Formula	Case	Theory	Remark	Mean position of the second-lowest majority-spin-channel Zr-d state in the conduction band with respect to the valence-band top [eV]	Lower edge of the second-lowest majority-spin Zr d resonance in the conduction band relative to the valence band maximum [eV]	top of the second-lowest majority-spin Zr d level in the conduction band above the valence band edge [eV]	Electron occupancy of the next-to-lowest majority-spin Zr d level lying in the conduction band [%]	Fraction of the second-lowest majority-spin Zr d conduction-band state localized on Zr [%]
Ga-site-doped GaAs (F-43m) with 6.9×10²⁰ Zr atoms per cm³ (3.12% of that sublattice)	periodic array of neutral dopants, at the undoped r2SCAN lattice, no spin-orbit coupling	r2SCAN	not checked against measurements	2.15	1.95	2.26	0.0	29